Hf2NbC2 in R-3m by PET-OMAD-S (machine-learned potential) -> elastic constant C44 114.6 GPa, Poisson's ratio (Hill average) 0.232, longitudinal speed of sound in a polycrystal 5.483 km/s, transverse speed of sound in a polycrystal 3.239 km/s, elastic Debye temperature 443.7 K
Rb2Cu2SeTe in P-6m2 by DFT (PBEsol) -> elastic constant C44 15.06 GPa, Poisson's ratio (Hill average) 0.256, longitudinal speed of sound in a polycrystal 3.524 km/s, transverse speed of sound in a polycrystal 2.017 km/s, elastic Debye temperature 220.2 K
Na2CdSbH in P4/mmm by PET-MAD-S 1.6 (machine-learned potential) -> elastic constant C44 28.93 GPa, Poisson's ratio (Hill average) 0.226, longitudinal speed of sound in a polycrystal 3.822 km/s, transverse speed of sound in a polycrystal 2.273 km/s, elastic Debye temperature 278.8 K
rhombohedral MgBa3O4 in No. 167 by DFT (PBEsol) -> elastic constant C44 34.51 GPa, highest zone-centre vibration of the computed cell 629.6 cm⁻¹, Poisson's ratio (Hill average) 0.315, longitudinal speed of sound in a polycrystal 4.595 km/s, transverse speed of sound in a polycrystal 2.388 km/s, elastic Debye temperature 301.8 K
rhombohedral HfSc2BaO6 in No. 146 by SevenNet-0 (machine-learned potential) -> elastic constant C44 47.46 GPa, highest zone-centre vibration of the computed cell 642.5 cm⁻¹, Poisson's ratio (Hill average) 0.302, longitudinal speed of sound in a polycrystal 5.800 km/s, transverse speed of sound in a polycrystal 3.091 km/s, elastic Debye temperature 430.0 K
Zn2SeTe in I-42d by PET-OMat-S (machine-learned potential) -> elastic constant C44 32.83 GPa, Poisson's ratio (Hill average) 0.289, longitudinal speed of sound in a polycrystal 3.874 km/s, transverse speed of sound in a polycrystal 2.111 km/s, elastic Debye temperature 235.3 K
trigonal GaPSiTe in No. 156 by PET-OMat-S+D3(BJ) (machine-learned potential) -> elastic constant C44 22.48 GPa, Poisson's ratio (Hill average) 0.204
rhombohedral SbAlSe3 in No. 160 by MACE-MPA-0+D3(BJ) (machine-learned potential) -> elastic constant C44 11.08 GPa, Poisson's ratio (Hill average) 0.297
tetragonal Sr3PbS4 in No. 123 by SevenNet-l3i5 (machine-learned potential) -> elastic constant C44 19.39 GPa, Poisson's ratio (Hill average) 0.274, longitudinal speed of sound in a polycrystal 4.362 km/s, transverse speed of sound in a polycrystal 2.433 km/s, elastic Debye temperature 266.4 K
InGaAl2Sb4 in P3m1 by DFT (PBEsol) -> elastic constant C44 21.00 GPa, Poisson's ratio (Hill average) 0.280, Vickers hardness (empirical estimate) 3.859 GPa, longitudinal speed of sound in a polycrystal 4.103 km/s, transverse speed of sound in a polycrystal 2.268 km/s, elastic Debye temperature 241.3 K
rhombohedral Cd8S6SeTe in No. 160 by Stillinger-Weber (force field) -> elastic constant C44 33.04 GPa, Poisson's ratio (Hill average) 0.246, longitudinal speed of sound in a polycrystal 4.541 km/s, transverse speed of sound in a polycrystal 2.636 km/s, elastic Debye temperature 293.2 K
trigonal WNbZrN3 in No. 164 by SevenNet-l3i5 (machine-learned potential) -> elastic constant C44 91.03 GPa, Poisson's ratio (Hill average) 0.351, longitudinal speed of sound in a polycrystal 6.349 km/s, transverse speed of sound in a polycrystal 3.045 km/s, elastic Debye temperature 458.3 K